DFT results

| Crystal | Symmetry | System | Method | Remark | Result |
|---|---|---|---|---|---|
| Co (cobalt metal) | #194 | brittle cleavage along a (0001) sheet of Te solutes occupying Co lattice sites, Γ_Te = 4.78 nm⁻² (1 per 4 primitive 2D cells), cell charge q = 0, cleaved between atomic planes spaced by 1.98 Å | DFT (PBEsol) | - | maximum local magnetic moment at a rigid opening of 0.25 Å 1.71 μB; maximum local magnetic moment at a rigid opening of 0.45 Å 1.74 μB; maximum local magnetic moment at a rigid opening of 0.49 Å 1.74 μB; maximum local magnetic moment at a rigid opening of 0.65 Å 1.75 μB; maximum local magnetic moment at a rigid opening of 0.9 Å 1.76 μB; maximum local magnetic moment at a rigid opening of 1.4 Å 1.77 μB |
| Ru (elemental ruthenium) | #194 | free-standing [101̄0] nanowire (d = 0.61 nm), 10 atoms in one repeat length | RPBE on rescaled r²SCAN geometries | functionals differ widely on its moments | max. site magnetic moment 0.60 μB; minimum atomic magnetic moment m_min (negative when opposite to the largest moment) -0.04 μB; net magnetic moment per 10-atom cell (sum of atomic moments) 2.64 μB |